Computed values

r2SCAN predicts that cristobalite-type AsBO4 (I-4) has a shear elastic modulus of 47 GPa and a Young's modulus of 111 GPa.
r2SCAN predicts that Pt2ScSi (Cmcm) has a shear elastic modulus of 78 GPa and a Young's modulus of 206 GPa.
r2SCAN gives CuOs2Ti4V (P4/mmm) a shear elastic modulus of 78.4 GPa and a Young's modulus of 207 GPa.
r2SCAN gives Hf2SZr (R3m) a shear elastic modulus of 69 GPa and a Young's modulus of 175 GPa.
r2SCAN gives BBeCo3Zr (P6/mmm) (spin-unpolarized) a shear elastic modulus of 128 GPa and a Young's modulus of 321 GPa.
r2SCAN+rVV10 predicts that RhTe4Y3 (Cc) has a shear elastic modulus of 35 GPa and a Young's modulus of 89 GPa.
r2SCAN gives CdNaO4V (Cmcm) a shear elastic modulus of 35.8 GPa and a Young's modulus of 95 GPa.
r2SCAN predicts that Cu3GaSr2 (P6/mmm) has a shear elastic modulus of 18 GPa and a Young's modulus of 47 GPa.
r2SCAN gives BNbOsW (Cmc21) a shear elastic modulus of 164 GPa and a Young's modulus of 419 GPa.
r2SCAN predicts that FeNiSi2Zr2 (P-62m) (spin-unpolarized) has a shear elastic modulus of 94 GPa and a Young's modulus of 241 GPa.
r2SCAN+rVV10 gives Lu2MgSe4 (C2/m) a shear elastic modulus of 35.6 GPa and a Young's modulus of 87.4 GPa.
r2SCAN predicts that Th2Ru2Sn (Cmmm) (no spin) has a shear elastic modulus of 43 GPa and a Young's modulus of 113 GPa.
r2SCAN gives Lu3N4U (I4/mmm) a shear elastic modulus of 130 GPa and a Young's modulus of 315 GPa.
r2SCAN+rVV10 gives Lu3P3S2Zn2 (R3m) a shear elastic modulus of 48 GPa and a Young's modulus of 123 GPa.
PBE gives ErTiGe (P4/nmm) a shear elastic modulus of 51 GPa and a Young's modulus of 128 GPa.
r2SCAN+rVV10 gives Rb2ReBr6 (Fm-3m) a shear elastic modulus of 10 GPa and a Young's modulus of 25 GPa.